Simulation summary

amorphous In-Ga-Zn oxide (In:Ga:Zn = 10:1:1), O atom (bonded to 3 In and 1 Ga; 2.98 Å from the defect) at an O vacancy (charge +2; the missing O was bonded to 4 In; nearest metals In at 2.2 Å, In at 2.4 Å, In at 2.7 Å, In at 2.8 Å and In at 3.5 Å) by LAK on r2SCAN geometries (remark: such values missed their lab check; a learned potential made the glass) => quadrupole coupling C_Q of ¹⁷O -2.49 MHz
amorphous In-Ga-Zn-O (In:Ga:Zn = 3:2:1), O atom (bonded to 3 In and 1 Zn; 3.62 Å from the defect) at interstitial H (charge -1; as a hydroxyl; nearest metals Ga at 2.3 Å, In at 2.5 Å, Ga at 2.5 Å, In at 2.6 Å and In at 2.9 Å) by LAK on r2SCAN geometries (remark: such values missed their lab check; a learned potential made the glass; metals trap two of the electrons, and in HSE06 such forms are almost never as stable as charge +1; includes a lasting rearrangement of the glass) => quadrupole coupling C_Q of ¹⁷O 1.91 MHz
amorphous In-Ga-Zn-O (In:Ga:Zn = 2:1:3), O atom (bonded to 1 In, 1 Ga and 2 Zn; 3.15 Å from the defect) at an O vacancy holding one H (charge -1; as H on metal; the missing O was bonded to 2 In and 1 Ga; nearest metals In at 1.9 Å, Ga at 1.9 Å, In at 2.4 Å, Zn at 2.6 Å and Zn at 3.3 Å) by LAK on r2SCAN geometries (remark: such values missed their lab check; a learned potential made the glass; it may ionize in a larger cell; metals trap two of the electrons, and in HSE06 such forms are almost never as stable as charge +1) => quadrupole coupling C_Q of ¹⁷O -2.76 MHz
amorphous In-Ga oxide (In:Ga = 1:1), O atom (bonded to 3 In; 3.59 Å from the defect) at interstitial H (charge -1; as a hydroxyl; nearest metals Ga at 2.3 Å, Ga at 2.5 Å, In at 2.5 Å, In at 3.2 Å and In at 3.2 Å) by HSE06 on r2SCAN geometries (remark: such values missed their lab check; a learned potential made the glass; metals trap two of the electrons, and in HSE06 such forms are almost never as stable as charge +1; includes a lasting rearrangement of the glass) => quadrupole coupling C_Q of ¹⁷O 5.69 MHz
amorphous In-Ga-Zn-O (In:Ga:Zn = 2:3:1), O atom (bonded to 2 Ga and 1 Zn; 2.57 Å from the defect) at an O vacancy holding one H (charge +1; as H on metal; the missing O was bonded to 1 In and 2 Ga; nearest metals Ga at 1.6 Å, In at 2.5 Å, Ga at 2.8 Å, Ga at 2.8 Å and In at 3.2 Å) by HSE06 on r2SCAN geometries (remark: such values missed their lab check; a learned potential made the glass; includes a lasting rearrangement of the glass) => quadrupole coupling C_Q of ¹⁷O 6.19 MHz
amorphous In-Ga-O with In:Ga = 2:1, O atom (bonded to 1 In and 3 Ga; to 1 In and 2 Ga without the defect; 3.05 Å from the defect) at interstitial H (charge -1; as a hydroxyl; nearest metals In at 2.4 Å, Ga at 2.4 Å, In at 2.6 Å, In at 2.6 Å and In at 3.1 Å) by r2SCAN meta-GGA (remark: such values missed their lab check; a learned potential made the glass; metals trap two of the electrons, and in HSE06 such forms are almost never as stable as charge +1; includes a lasting rearrangement of the glass) => quadrupole coupling C_Q of ¹⁷O 4.08 MHz, field-gradient asymmetry η 0.42
amorphous In-Ga-O with In:Ga = 1:5, O atom (bonded to 1 In and 2 Ga; 2.21 Å from the defect) (the higher in coupling of 2 such) at an O vacancy (charge +2; the missing O was bonded to 3 Ga; nearest metals Ga at 1.8 Å, Ga at 1.9 Å, Ga at 3.3 Å, Ga at 3.5 Å and Ga at 3.6 Å) by HSE06 on r2SCAN geometries (remark: such values missed their lab check; a learned potential made the glass; includes a lasting rearrangement of the glass) => quadrupole coupling C_Q of ¹⁷O 5.82 MHz
amorphous Ga-Zn-O with Ga:Zn = 1:1, O atom (bonded to 1 Ga and 3 Zn; 2.91 Å from the defect) at an O vacancy (charge 0; the missing O was bonded to 1 Ga and 3 Zn; nearest metals Zn at 1.6 Å, Ga at 1.6 Å, Zn at 1.8 Å, Ga at 3.0 Å and Zn at 3.0 Å) by HSE06 on r2SCAN geometries (remark: such values missed their lab check; a learned potential made the glass) => quadrupole coupling C_Q of ¹⁷O 2.48 MHz
amorphous In-Ga-Zn-O (In:Ga:Zn = 2:1:2), O atom (bonded to 2 Ga and 1 Zn; 1.61 Å from the defect) at interstitial H (charge +1; as a hydroxyl; nearest metals Zn at 2.4 Å, Zn at 2.4 Å, In at 2.5 Å, In at 2.6 Å and Ga at 2.7 Å) by r2SCAN meta-GGA (remark: such values missed their lab check; a learned potential made the glass) => quadrupole coupling C_Q of ¹⁷O 4.96 MHz, field-gradient asymmetry η 0.58
amorphous In-Zn oxide (In:Zn = 1:5), O atom (bonded to 4 Zn; 3.55 Å from the defect) at an O vacancy (charge 0; the missing O was bonded to 2 In and 2 Zn; nearest metals In at 1.7 Å, Zn at 1.9 Å, Zn at 2.1 Å, In at 2.9 Å and Zn at 3.2 Å) by HSE06 on r2SCAN geometries (remark: such values missed their lab check; a learned potential made the glass; it may ionize in a larger cell) => quadrupole coupling C_Q of ¹⁷O -2.89 MHz
amorphous In-Zn-O with In:Zn = 1:3, O atom (bonded to 4 Zn; 3.40 Å from the defect) at an O vacancy (charge 0; the missing O was bonded to 2 In and 2 Zn; nearest metals Zn at 1.8 Å, In at 2.2 Å, In at 2.2 Å, Zn at 2.4 Å and Zn at 3.1 Å) by r2SCAN meta-GGA (remark: such values missed their lab check; a learned potential made the glass; it may ionize in a larger cell) => quadrupole coupling C_Q of ¹⁷O -2.64 MHz, field-gradient asymmetry η 0.52
a-Ga2O3, O atom (bonded to 4 Ga; 3.47 Å from the defect) at an O vacancy (charge 0; the missing O was bonded to 3 Ga; nearest metals Ga at 1.4 Å, Ga at 1.8 Å, Ga at 2.2 Å, Ga at 2.8 Å and Ga at 3.0 Å) by HSE06 on r2SCAN geometries (remark: such values missed their lab check; a learned potential made the glass) => quadrupole coupling C_Q of ¹⁷O 2.46 MHz
amorphous In-Ga-Zn oxide (In:Ga:Zn = 1:1:2), O atom (bonded to 2 In and 2 Zn; 3.27 Å from the defect) at an O vacancy holding two H (charge 0; as two H on metals; the missing O was bonded to 1 In, 1 Ga and 2 Zn; nearest metals In at 2.1 Å, Zn at 2.1 Å, Zn at 2.1 Å, Ga at 2.5 Å and Zn at 3.4 Å) by r2SCAN meta-GGA (remark: such values missed their lab check; a learned potential made the glass) => quadrupole coupling C_Q of ¹⁷O -0.89 MHz, field-gradient asymmetry η 0.54
amorphous In-Ga-Zn-O (In:Ga:Zn = 1:4:1), O atom (bonded to 2 In, 1 Ga and 1 Zn at 1.85 to 2.15 Å), defect-free, quenched sample 3 by r2SCAN meta-GGA (remark: such values missed their lab check; a learned potential made the glass) => quadrupole coupling C_Q of ¹⁷O -1.71 MHz, field-gradient asymmetry η 0.61
amorphous In-Zn-O with In:Zn = 2:1, O atom (bonded to 4 In at 2.05 to 2.30 Å), defect-free, quenched sample 3 by HSE06 on r2SCAN geometries (remark: such values missed their lab check; a learned potential made the glass) => quadrupole coupling C_Q of ¹⁷O -4.07 MHz
amorphous In-Ga-Zn-O (In:Ga:Zn = 2:1:1), O atom (bonded to 2 In and 1 Ga; 3.41 Å from the defect) at an O vacancy with one H 2.3 Å away (charge -1; as H on metal; the missing O was bonded to 1 In and 2 Ga; the metals nearest to the vacant site are Ga at 1.7 Å, In at 1.7 Å, Ga at 2.2 Å, Zn at 3.2 Å and In at 3.2 Å) by HSE06 on r2SCAN geometries (remark: such values missed their lab check; a learned potential made the glass; it may ionize in a larger cell; metals trap two of the electrons, and in HSE06 such forms are almost never as stable as charge +1; the sign means little, as η is near 1) => quadrupole coupling C_Q of ¹⁷O 4.92 MHz
amorphous In-Ga-Zn-O (In:Ga:Zn = 1:1:4), O atom (bonded to 1 Ga and 2 Zn; 2.98 Å from the defect) at an O vacancy (charge 0; the missing O was bonded to 1 In and 2 Zn; nearest metals Zn at 1.6 Å, Zn at 1.7 Å, In at 1.8 Å, Zn at 2.8 Å and In at 3.0 Å) by HSE06 on r2SCAN geometries (remark: such values missed their lab check; a learned potential made the glass) => quadrupole coupling C_Q of ¹⁷O 4.57 MHz
amorphous In-Ga-Zn-O (In:Ga:Zn = 1:2:1), O atom (bonded to 2 In, 1 Ga and 1 Zn; 2.70 Å from the defect) at an O vacancy holding one H (charge +1; as H on metal; the missing O was bonded to 2 In and 1 Ga; nearest metals Ga at 1.9 Å, In at 2.3 Å, In at 2.3 Å, Zn at 3.0 Å and In at 3.7 Å) by HSE06 on r2SCAN geometries (remark: such values missed their lab check; a learned potential made the glass) => quadrupole coupling C_Q of ¹⁷O -3.87 MHz
amorphous Ga-Zn-O with Ga:Zn = 5:1, O atom (bonded to 2 Ga and 1 Zn; 2.68 Å from the defect) at an O vacancy holding one H (charge +1; as H on metal; the missing O was bonded to 2 Ga and 1 Zn; nearest metals Ga at 1.7 Å, Zn at 2.0 Å, Ga at 2.5 Å, Ga at 2.8 Å and Ga at 3.2 Å) by r2SCAN meta-GGA (remark: such values missed their lab check; a learned potential made the glass) => quadrupole coupling C_Q of ¹⁷O 5.68 MHz, field-gradient asymmetry η 0.55
amorphous Ga-Zn oxide (Ga:Zn = 1:2), O atom (bonded to 1 Ga and 3 Zn; 3.91 Å from the defect) at interstitial H (charge -1; as a hydroxyl; nearest metals Zn at 2.4 Å, Zn at 2.5 Å, Ga at 2.6 Å, Zn at 2.7 Å and Ga at 3.2 Å) by r2SCAN meta-GGA (remark: such values missed their lab check; a learned potential made the glass; the structure isn't a minimum in HSE06; metals trap two of the electrons, and in HSE06 such forms are almost never as stable as charge +1; includes a lasting rearrangement of the glass) => quadrupole coupling C_Q of ¹⁷O -1.89 MHz, field-gradient asymmetry η 0.85
amorphous Ga-Zn-O with Ga:Zn = 2:1, O atom (bonded to 3 Ga; 2.54 Å from the defect) at interstitial H (charge +1; as a hydroxyl; nearest metals Zn at 2.3 Å, Ga at 2.4 Å, Zn at 2.8 Å, Ga at 3.0 Å and Ga at 3.1 Å) by LAK on r2SCAN geometries (remark: such values missed their lab check; a learned potential made the glass) => quadrupole coupling C_Q of ¹⁷O 5.49 MHz
amorphous InGaZnO4, O atom (bonded to 2 In, 1 Ga and 1 Zn; 3.52 Å from the defect) at an O vacancy holding one H (charge -1; as H on metal; the missing O was bonded to 1 Ga and 3 Zn; nearest metals Zn at 1.6 Å, Zn at 1.8 Å, Ga at 1.9 Å, Zn at 2.0 Å and In at 3.4 Å) by HSE06 on r2SCAN geometries (remark: such values missed their lab check; a learned potential made the glass; metals trap two of the electrons, and in HSE06 such forms are almost never as stable as charge +1) => quadrupole coupling C_Q of ¹⁷O 3.12 MHz
amorphous In-Ga-Zn-O (In:Ga:Zn = 1:3:6), O atom (bonded to 1 In, 1 Ga and 1 Zn at 1.83 to 2.06 Å), defect-free, quenched sample 8 by r2SCAN meta-GGA (remark: such values missed their lab check; a learned potential made the glass) => quadrupole coupling C_Q of ¹⁷O 4.36 MHz, field-gradient asymmetry η 0.27
amorphous In-Ga-O with In:Ga = 3:1, O atom (bonded to 1 In and 2 Ga; 3.20 Å from the defect) at interstitial H (charge +1; as a hydroxyl; nearest metals In at 2.6 Å, In at 2.6 Å, In at 2.6 Å, In at 2.8 Å and In at 3.2 Å) by r2SCAN meta-GGA (remark: such values missed their lab check; a learned potential made the glass; includes a lasting rearrangement of the glass) => quadrupole coupling C_Q of ¹⁷O 5.27 MHz, field-gradient asymmetry η 0.22